According to DFT-r2SCAN, TaWMo2Ge4Si4 (Imm2) has a DOS within ~0.4 eV of EF of 0.272 states/eV per atom.

According to optB88-vdW, a two-dimensional structure of indium monoselenide (InSe) (R3m) (3 layers thick) has a VBM depth below vacuum of 5.77 eV.

At the HSE06@PBE level, a two-dimensional structure of Ge2PBr (Pmn21) (2 layers thick) shows a CBM depth below vacuum of 4.10 eV.

At the optB88-vdW level, the (110) surface plane of TeSe (P4/mmm) (t_film = 14.3 Å) shows a workfunction of 4.96 eV.

According to DFT-PBE, PbSrHf2O6 (P4/mmm) (remark: doubtful) has an average electron effective mass of 0.83 mₑ.

At the DFT-PBEsol level, the (110) surface plane of lanthanum hexaboride (LaB6) (Pm-3m) (t_film = 8.8 Å) shows a workfunction of 5.02 eV. In the lab, it shows a work function of 2.5 eV (single crystal, (110) face, 298 K, clean, photoelectron spectroscopy).

According to DFT-PBE, the (11-20) surface plane of TiWN2 (P-6m2) (t_film = 7.1 Å) (remark: doubtful: it includes the strain energy of another functional's geometry) has a surface energy per unit area of 2.88 J/m².

According to r2SCAN+D3(BJ), Sb substituting for Cd in CdCl2 (R-3m) (25% Sb) has a total spin moment ms of the cell of 1 μB and a highest spin moment of any atom of 0.363 μB.